transition-state theory on rev-vdW-DF2//r2SCAN+rVV10 run on bare W(110), tricarbonyl(trimethylenemethane)ruthenium adsorbed on a full inhibitor layer of butanethiol (bound by BuSH → C4H9* + S* + ½ H2; 2.7 per nm²), less one molecule per cell,, 1.48 nm² cell, gas at 10 Pa (remark: not checked against measurements; the inhibitors move aside, over an unknown barrier; with estimated vibrations) finished: log10 θeq of the intact molecule at 250 °C, neglecting reactions = 0.0
transition-state theory on ωB97M-V//r2SCAN+rVV10 run on SiOCH, modeled as methylated amorphous SiO2 with 2.8 Si-CH3 and 1.4 OH per nm², tricarbonyl(trimethylenemethane)ruthenium adsorbed on a full inhibitor layer of (dimethylamino)trimethylsilane (bound by SiMe3(NMe2) + H* → SiC3H9* + C2H7N; 0.7 per nm²), 10 Pa gas pressure, 1.45 nm² cell (remark: not checked against measurements; one patch of a glass that a learned potential made; the slab may have a lower form; with estimated vibrations) finished: log10 θeq of the intact molecule at 250 °C, neglecting reactions = -8.9